Calculated properties

formula  symmetry  case  functional  remark  result
Ti20SbS36  P-3m1  -  DFT-r2SCAN  -  area-weighted mean surface energy from the Wulff construction 0.19 J m⁻²; surface area fraction of the dominant form on the equilibrium crystal shape 65 %; flatness of the equilibrium crystal shape 4.48; elongation of the equilibrium crystal habit 1; sphericity of the equilibrium crystal shape 0.61; E_form (5 nm NP) -1.458 eV per atom
BaO  P63/mmc  -  DFT-PBEsol  -  area-weighted mean surface energy from the Wulff construction 0.56 J m⁻²; surface area fraction of the dominant form on the equilibrium crystal shape 51 %; flatness of the equilibrium crystal shape 1; elongation of the equilibrium crystal habit 1.13; sphericity of the equilibrium crystal shape 0.94; E_form (5 nm NP) -2.502 eV per atom
CsVN2  Fd-3m  -  r2SCAN+rVV10  -  area-weighted mean surface energy from the Wulff construction 1.39 J m⁻²; surface area fraction of the dominant form on the equilibrium crystal shape 53 %; flatness of the equilibrium crystal shape 1; elongation of the equilibrium crystal habit 1; sphericity of the equilibrium crystal shape 0.94; E_form (5 nm NP) -0.829 eV per atom
MgCdB  P-3m1  -  DFT-r2SCAN  -  area-weighted mean surface energy from the Wulff construction 0.89 J m⁻²; surface area fraction of the dominant form on the equilibrium crystal shape 30 %; flatness of the equilibrium crystal shape 1.46; elongation of the equilibrium crystal habit 1; sphericity of the equilibrium crystal shape 0.91; E_form (5 nm NP) 0.012 eV per atom
Be3Al2Si6O18  P6/mcc  -  DFT-r2SCAN  with most of the surface rearranged  area-weighted mean surface energy from the Wulff construction 1.63 J m⁻²; surface area fraction of the dominant form on the equilibrium crystal shape 46 %; flatness of the equilibrium crystal shape 1.29; elongation of the equilibrium crystal habit 1; sphericity of the equilibrium crystal shape 0.95; E_form (5 nm NP) -2.925 eV per atom
CdSiAs2  P-4m2  face: (0 0 1)  r2SCAN+rVV10  -  area-weighted mean surface energy from the Wulff construction 0.63 J m⁻²; surface area fraction of the dominant form on the equilibrium crystal shape 59 %; flatness of the equilibrium crystal shape 1; elongation of the equilibrium crystal habit 1.02; sphericity of the equilibrium crystal shape 0.95; E_form (5 nm NP) 0.029 eV per atom
Hf2MnCd2  I4/mmm  -  DFT-r2SCAN  -  area-weighted mean surface energy from the Wulff construction 1.30 J m⁻²; flatness of the equilibrium crystal shape 1.38; elongation of the equilibrium crystal habit 1; E_form (5 nm NP) 0.152 eV per atom
Ti7N8  P-43m  -  DFT-r2SCAN  -  area-weighted mean surface energy from the Wulff construction 1.23 J m⁻²; surface area fraction of the dominant form on the equilibrium crystal shape 100 %; flatness of the equilibrium crystal shape 1; elongation of the equilibrium crystal habit 1; sphericity of the equilibrium crystal shape 0.81; E_form (5 nm NP) -1.692 eV per atom
Ba11Ga9C60  Amm2  -  r2SCAN+rVV10  -  area-weighted mean surface energy from the Wulff construction 0.60 J m⁻²; surface area fraction of the dominant form on the equilibrium crystal shape 78 %; flatness of the equilibrium crystal shape 7.48; elongation of the equilibrium crystal habit 1.02; E_form (5 nm NP) -0.027 eV per atom
CsCuUTeS2  Cmcm  -  r2SCAN+rVV10  -  area-weighted mean surface energy from the Wulff construction 0.42 J m⁻²; surface area fraction of the dominant form on the equilibrium crystal shape 34 %; flatness of the equilibrium crystal shape 1.69; elongation of the equilibrium crystal habit 1.02; sphericity of the equilibrium crystal shape 0.88; E_form (5 nm NP) -1.187 eV per atom
Ba2CeN2  R-3m  -  r2SCAN+rVV10  -  area-weighted mean surface energy from the Wulff construction 0.48 J m⁻²; flatness of the equilibrium crystal shape 1.08; elongation of the equilibrium crystal habit 1; sphericity of the equilibrium crystal shape 0.93; E_form (5 nm NP) -0.948 eV per atom
RbZr2SeS3  Cmcm  -  r2SCAN+rVV10  -  area-weighted mean surface energy from the Wulff construction 0.43 J m⁻²; elongation of the equilibrium crystal habit 1.03; E_form (5 nm NP) -1.608 eV per atom
CsTi24O6N21  Cm  face: (1 3 6)  DFT-r2SCAN  -  area-weighted mean surface energy from the Wulff construction 0.65 J m⁻²; surface area fraction of the dominant form on the equilibrium crystal shape 67 %; flatness of the equilibrium crystal shape 3.98; elongation of the equilibrium crystal habit 1.36; sphericity of the equilibrium crystal shape 0.60; E_form (5 nm NP) -2.074 eV per atom
Rb2Co3Ni6In6Sn5  R-3m  -  r2SCAN+rVV10  -  area-weighted mean surface energy from the Wulff construction 0.35 J m⁻²; surface area fraction of the dominant form on the equilibrium crystal shape 80 %; flatness of the equilibrium crystal shape 7.21; elongation of the equilibrium crystal habit 1; sphericity of the equilibrium crystal shape 0.52; E_form (5 nm NP) -0.052 eV per atom
Zr57O23  P321  -  DFT-r2SCAN  -  area-weighted mean surface energy from the Wulff construction 1.39 J m⁻²; surface area fraction of the dominant form on the equilibrium crystal shape 50 %; flatness of the equilibrium crystal shape 2.15; elongation of the equilibrium crystal habit 1; E_form (5 nm NP) -1.480 eV per atom
Sc9Sb3N8  P-3m1  -  DFT-r2SCAN  -  area-weighted mean surface energy from the Wulff construction 0.48 J m⁻²; surface area fraction of the dominant form on the equilibrium crystal shape 83 %; elongation of the equilibrium crystal habit 1